DFT results

WMo2CrC4 [Imm2], Imm2 order with 67% unlike pairs by optB88-vdW (remark: doubtful: it includes the strain energy of another functional's geometry) → relative energy E$_{rel}$ (reference: Amm2 ordering) -0.495 meV atom⁻¹
Ru$_{4}$PtNi [No. 8], Cm order with 38% unlike pairs by HSE (remark: doubtful: it includes the strain energy of another functional's geometry) → relative energy E$_{rel}$ (reference: Amm2 ordering) 12.95 meV atom⁻¹
SrPtSbAs [No. 8] by r2SCAN-L (remark: doubtful: it includes the strain energy of another functional's geometry) → relative energy E$_{rel}$ (reference: Amm2 ordering) -2.776 meV atom⁻¹
CdPb$_{3}$SSe$_{3}$ [No. 71], Imm2 order with 42% unlike pairs by LDA (VWN) (remark: doubtful: it includes the strain energy of another functional's geometry) → relative energy E$_{rel}$ (reference: Amm2 ordering) -0.588 meV atom⁻¹
ordered Hf$_{0.5}$Zr$_{1.5}$MoSi$_{2}$ [No. 8] by optPBE-vdW (remark: doubtful: it includes the strain energy of another functional's geometry) → relative energy E$_{rel}$ (reference: Amm2 ordering) 0.182 meV atom⁻¹
NaLi$_{2}$Ba$_{3}$SbBi$_{2}$ [No. 44] by r2SCANh (remark: doubtful: it includes the strain energy of another functional's geometry) → relative energy E$_{rel}$ (reference: Amm2 ordering) 0.304 meV atom⁻¹
ordered Cd$_{0.5}$Hg$_{0.5}$Se$_{0.25}$Te$_{0.75}$ [No. 8] by GGA-PBEsol → relative energy E$_{rel}$ (reference: Amm2 ordering) -0.622 meV atom⁻¹
HfSi$_{3}$C$_{4}$ [No. 38], Imm2 order with 42% unlike pairs by GFN1-xTB (tight binding) → relative energy E$_{rel}$ (reference: Amm2 ordering) 0.004 meV atom⁻¹
Yb$_{3}$Ag$_{2}$HgGe$_{3}$ [No. 8] by MS-PBEl (remark: doubtful: it includes the strain energy of another functional's geometry) → relative energy E$_{rel}$ (reference: Amm2 ordering) 2.944 meV atom⁻¹
ordered Ga$_{0.25}$Al$_{0.75}$Sb$_{0.25}$P$_{0.25}$As$_{0.5}$ [No. 44], Imm2 order with 50% unlike pairs by r2SCAN+D3(BJ) → relative energy E$_{rel}$ (reference: Amm2 ordering) 16.90 meV atom⁻¹
Pt3ZnPbSb [P21/m] by SevenNet-l3i5 (machine-learned potential) (remark: doubtful: it relaxed to a cell whose proportions differ from the given one's by over 8%) → relative energy E$_{rel}$ (reference: Amm2 ordering) -21.07 meV atom⁻¹
FeCoB2 [P21/m], P21/m order with 60% unlike pairs by RPA@PBEsol (remark: doubtful: it includes the strain energy of another functional's geometry) → relative energy E$_{rel}$ (reference: Amm2 ordering) 22.87 meV atom⁻¹
In3GaP2As2 [C2] by PBEsol0 (remark: doubtful: it includes the strain energy of another functional's geometry) → relative energy E$_{rel}$ (reference: Amm2 ordering) 1.484 meV atom⁻¹
Mg$_{2}$ZnAl [No. 1] by r2SCAN-L (remark: doubtful: it includes the strain energy of another functional's geometry) → relative energy E$_{rel}$ (reference: Amm2 ordering) -1.292 meV atom⁻¹
Ba$_{2}$Mg$_{6}$Si$_{2}$Ge [No. 46] by HSE (remark: doubtful: it includes the strain energy of another functional's geometry) → relative energy E$_{rel}$ (reference: Amm2 ordering) 0.021 meV atom⁻¹
YSc$_{3}$Sb$_{3}$Te [No. 74] by OFR2 (remark: doubtful: it includes the strain energy of another functional's geometry) → relative energy E$_{rel}$ (reference: Amm2 ordering) 14.62 meV atom⁻¹